DFT results

r2SCAN+rVV10 run on MnIrGe (Pnma) finished: mean atomic volume = 15.0 Å3/atom
DFT (r2SCAN) run on MnOs (Pm-3m) finished: compression modulus = 260 GPa
DFT (r2SCAN) run on Cu2InGaS4 (I-4) finished: mean atomic volume = 19.9 Å3/atom
r2SCAN+U run on CoPtGa2O6 (P-1) finished: crystallographic density Dx = 7.37 g/cm3, formation energy ΔEcp relative to the most competing phases = 60 meV atom⁻¹
r2SCAN+rVV10 run on CoGeNS2 (Pmn21) finished: enthalpy of formation = -0.30 eV atom⁻¹
r2SCAN+rVV10 run on RhBi2 (P21/c) finished: magnetic moment per atom = 0.00 μB per atom
r2SCAN+rVV10 run on Li3In3Sn5 (P-43m) finished: magnetic moment per atom = 0.00 μB per atom
DFT (r2SCAN) run on ScNb3O6 (P-62m) finished: shear modulus = 103 GPa, E-modulus = 259 GPa